| crystal | space group | system | functional | result | measured |
|---|---|---|---|---|---|
| wurtzite H4NF | - | -1% biaxial strain in the (0001) plane | PBEsol | average electronic part of the relative permittivity 1.834; polarization-averaged long-wavelength refractive index 1.354; birefringence n∥ − n⊥ relative to the optic axis 0.003 | unstrained H4NF (solid, P63mc): refractive index 1.315 (at 589 nm) |
| HfZr2TiO8 | C222 | +3% biaxial strain in the (001) plane, other dimensions held | PBEsol | electron band mass 0.96 m₀ | - |
| ordered ZrSe0.75S1.25 | Cm, #8 | - | PBEsol+D3(BJ)-ATM | ΔEf -1.55 eV/atom | - |
| Ni3Fe | Pm-3m, #221 | on the lattice of FePd3 | PBE | net magnetization 1.29 μB per atom | unstrained Fe0.25Ni0.75 (alloy, Fm-3m): saturation moment per atom 1.15 μB (single crystal, 300 K, disordered, volume magnetization) |
| B3 AlP | - | +1.2% uniaxial strain along [110] | r²SCAN | frequency of the lowest Γ-point optical mode (negative values denote imaginary frequencies) 434.3 cm⁻¹ | - |
| ordered GaAs0.6Sb0.4 | R3m, #160 | -0.5% biaxial strain in the (0001) plane | PBE | strain perpendicular to the (0001) plane 0.228 % | - |
| AuIn2Sb | F-43m, #216 | on the lattice of Li2AuSb | r²SCAN | density of states within about 0.2 eV of the Fermi energy 0.421 states/eV per atom; mean Fermi speed 9.673 10⁵ m/s | - |
| SrSc2ZrO6 | R32 | - | LDA | electron band mass 0.69 m₀ | - |
| TiSc3N4 | Pm-3m, #221 | - | SevenNet-0 (machine-learned potential) | ΔEf -1.90 eV/atom | - |
| TaTiSi4 | Amm2, #38 | - | PET-OMat-S (machine-learned potential) | volume per atom 14.7 Å3/atom | - |
| 2H-CuGaO2 | P63/mmc | -1% biaxial strain in the (0001) plane | PBE | strain energy Es 2.112 meV atom⁻¹; mean in-plane normal stress in the tension-positive convention -2.730 GPa | - |
| ordered Ga0.5Al0.5N | P3m1, #156 | - | PET-MAD-S 1.6 (machine-learned potential) | volume per atom 10.9 Å3/atom | - |